First-principles data

r²SCAN+rVV10 gives the reaction Cl* + H* → HCl(g) (recombinative desorption) at the two atoms of the upper terrace's last dimer (Ge-Cl and Ge-H) on rebonded SB-stepped Si(001)-2×1 surface (otherwise bare) (periodic surface cell, 4.73 nm²) (remark: a structure isn't fully relaxed; the saddle may be that of another motion; the steps were kept buckled, though a level form with spins is lower in some methods) a TS distance between the Cl and H atoms that become bonded of 1.29 Å, a d(Ge–H) at the TS (bond cleaved) of 3.61 Å, a d(Ge–Cl) at the TS (bond cleaved) of 2.92 Å and a lower bound on the imaginary mode frequency at the first-order saddle point of 95 cm-1.